DFT results

Formula & Symmetry & Theory & Volume [A^3/atom] \\
\hline
intermetallic CrNiPt₂ & P4/mmm & DFT-r2SCAN & 14 \\
cerium silver bromide Ce₂AgBr₈ & C2/m & r²SCAN+rVV10 & 30 \\
Rb2NaAuF6 & I4/m & DFT-r2SCAN & 17 \\
ScPSe₃S & P1̄ & r²SCAN+rVV10 & 25 \\